{"formula": "magnesium cadmium selenide MgCdSe2", "sg": "Cm", "case": "at a pressure of 1 GPa", "xc": "r2SCAN meta-GGA", "a-axis lattice constant [angstrom]": 14.08, "b-axis length [angstrom]": 4.251, "lattice parameter c [angstrom]": 7.332, "mass density [g/cc]": 4.531, "⟨d_NN⟩ [angstrom]": 2.576, "avg. NN distance at the Mg site (4 neighbors) [angstrom]": 2.558}
{"formula": "A15 Ta3Au", "xc": "PET-OMat-S (machine-learned potential)", "remark": "without LO-TO splitting", "highest Γ-point phonon frequency [1/cm]": 221}